Simulation summary

Formula & System & Method & Remark & Lower end of the Ta–Ta bond-length range [angstrom] & Longest Ta–Ta bond [angstrom] & Ta–O bond length to the adsorbate [angstrom] \\
\hline
pristine Ta(110) & surface Ta atom (bonded to 10 Ta, and to O of the adsorbate; 0.1 Å above the adsorbate-free surface's top heavy atom; one of 4 alike) beside reacted H2O2 (split into 2 × OH (on Ta)), coverage 0.81 per nm² & r²SCAN+rVV10 & other products may be lower & 2.80 & 3.35 & 2.24 \\